- amorphous SiYOxNy (Si:Y = 72:28, O:N = 40:60): r²SCAN+rVV10 (remark: a learned potential made the glass; this method failed its lab check; its conductivities tend to be low) Allen-Feldman thermal conductivity (100 K) 0.392 W/(m K), Allen-Feldman thermal conductivity (150 K) 0.579 W/(m K), Allen-Feldman thermal conductivity (200 K) 0.718 W/(m K), Allen-Feldman thermal conductivity (250 K) 0.822 W/(m K), Allen-Feldman thermal conductivity (400 K) 1.00 W/(m K), Allen-Feldman thermal conductivity (500 K) 1.07 W/(m K)